Simulation summary

Within r2SCAN meta-GGA, YMnCo4 (P63mc) is found to have a largest local moment of 3.95 μB, a magnetization of 1.43 T, a magnitude of the spin polarization at the Fermi level of 70 % and an energy gain of the FM state over the most stable alternative spin configuration of 112 meV per magnetic atom.

ZnTiMoO6 (Pbcn) was studied in evGW0, where its calculated energy gap equals 4.26 eV.

Sr3Zr2Ti(BO3)6 (P-1) was studied in HSE06, on the structure from r2SCAN, of the electrons alone, at long wavelengths, where its Δn (HSE06) equals 0.151 and its HSE06 refractive index equals 1.791.

Cs2AgTaTe4 (Fddd) was studied in HSE06 hybrid DFT, where its calculated direct band gap equals 2.35 eV and its calculated band gap including spin-orbit coupling equals 2.11 eV.

Within strained cells' stresses (r2SCAN+rVV10), Li2BaSiSe4 (I-42m) (temperature: 300, bands: hse06, carriers: holes, doping: 19) is found to have a longitudinal elastic modulus (AMSET input) of 67 GPa.

Ba3AlN3 (C2/m) was studied in r2SCAN meta-GGA, where its atomic volume equals 19.4 A^3/atom.

ordered HfGe0.5Si0.5Te (Pccm) was studied in r2SCAN meta-GGA, where its magnetic moment per atom equals 0.00 μB per atom.

Within r2SCAN meta-GGA, the (11-21) surface plane of Bi2Ti2O7 (bismuth pyrotitanate) (P32) is found to have a surface energy per unit area of 0.88 J/m^2.

The (201) surface of Ca4(O2)F6 (C2/m) was studied in r2SCAN+rVV10, where its surface energy per unit area equals 0.73 J/m^2.

Within r2SCAN meta-GGA, Hf4V3C3Cl7F (P3m1) is found to have a magnetic moment per atom of 0.00 μB per atom.

Within r2SCANh, La3Bi5Tc8O40 (P1) is found to have an atomic volume of 16.0 A^3/atom.

Sc3Al5O12 (Ia-3d) was studied in r2SCAN meta-GGA, where its calculated direct band gap equals 4.55 eV.

Within r2SCAN+U, Bi2CoMnO6 (C2/c) is found to have a magnetic moment per atom of 0.60 μB per atom.

Within r2SCAN meta-GGA, the (010) HgGaAlSiAs4 surface (P222) is found to have a surface energy per unit area of 0.66 J/m^2.

ordered CaTa0.5Nb0.5O2F (Pm) (temperature: 300) was studied in r2SCAN meta-GGA, where its lattice thermal conductivity along the c axis at 300 K (BTE, r2SCAN) equals 2.38 W m⁻¹ K⁻¹.

CsRb2GaOS2 (P21/c) was studied in r2SCAN meta-GGA, where its magnetic moment per atom equals 0.00 μB per atom.